Calculated properties

| crystal | symmetry | case | theory | remark | top optical phonon [cm-1] |
|---|---|---|---|---|---|
| B2 CoFe | Pm-3m, no. 221 | (111)-plane biaxial strain: -3%, cell clamped out of plane | PET-OMat-S (machine-learned potential) | without LO-TO splitting | 275 |
| Rh1 Ta4 | I4/m, no. 87 | - | SevenNet-l3i5 (machine-learned potential) | doubtful: it relaxed to a cell whose proportions differ from the given one's by over 8%; without LO-TO splitting | 149 |